| Formula | System | Method | Remark | Result |
|---|---|---|---|---|
| the gas-phase dissociative electron attachment e⁻ + YCl3(C2H4) → YCl2(C2H4) + Cl⁻ | - | r2SCAN-D4//ωB97X-D3(BJ) | not checked against measurements | reaction threshold energy from thermochemistry at 0 K 1.10 eV |
| clean W(110) single-crystal surface | ordered monolayer of the phosphonic acid C6H7O3P (R-PO(OH)2 → RPO3* + H2, R = phenyl), 3.54 molecules per square nanometre, with 1 in the computational cell | r2SCAN+rVV10 on rev-vdW-DF2 geometries | this kind of calculation missed its lab check; such changes were mostly too negative | work function shift relative to the uncoated surface -1.91 eV |
| (100) surface of δ-ZnCl₂ | reaction Zn(PMe3)2* + 2 Cl* → Zn vacancy + ZnCl2(PMe3)2(g) at a top Zn atom (originally bonded to 4 Cl), 1.82 nm^2 surface supercell | ωB97M-V//r2SCAN+rVV10 | not checked against measurements; a state may be metastable | desorption energy of the etching product 2.38 eV |
| gas-phase dissociative ionization e⁻ + SnMe3Ph → SnMe3⁺ + Ph + 2 e⁻ | - | r2SCAN-D4//ωB97X-D3(BJ) | not checked against measurements | reaction threshold energy from thermochemistry at 0 K 9.50 eV |
| gaseous V(NMe2) | name: (dimethylamido)vanadium | binary-encounter-Bethe (BEB) theory on Hartree-Fock orbitals with an ωB97M-V threshold | not checked against measurements; Hartree-Fock's electronic state may differ from DFT's | peak electron-impact total ionization cross section (TICS) 12.2 Å²; electron energy at the ionization cross section maximum 70 eV |
| individual W atom on an uncovered GaAs(110) substrate | surface reaction allowed | rev-vdW-DF2 | the same calculation in r2SCAN+rVV10 missed its lab check; it reacts with the surface, and a lower structure may well be missing | single-atom adsorption strength relative to the gas-phase atom (higher = more strongly bound) 4.66 eV |
| hydroxylated m-ZrO₂(1̄11) slab carrying 4.5 bridging OH per nm² | reaction HfCl4 → HfCl3* + Cl*, simulation cell cross-section 1.33 nm² | r2SCAN+rVV10 | this method missed its lab check on barriers; an unconfirmed saddle; includes a rearrangement of the surface; the saddle may be that of another motion | E_a from the adsorbed state 1.35 eV |
| amorphous InGaZnO_x (In/Ga/Zn molar ratio 2/1/2) | O atom (bonded to 1 In and 2 Zn; to 2 In and 1 Zn without the defect; 3.25 Å from the defect) at an O vacancy holding one H (charge -1; as H on metal; the missing O was bonded to 1 In, 1 Ga and 2 Zn; nearest metals Ga at 1.5 Å, In at 1.9 Å, Zn at 2.2 Å, In at 3.0 Å and In at 3.6 Å) | DFT-r2SCAN | such values missed their lab check; a learned potential made the glass; metals trap two of the electrons, and in HSE06 such forms are almost never as stable as charge +1 | ¹⁷O quadrupole coupling C_Q (eQV_zz/h) -2.34 MHz; EFG tensor asymmetry 0.72 |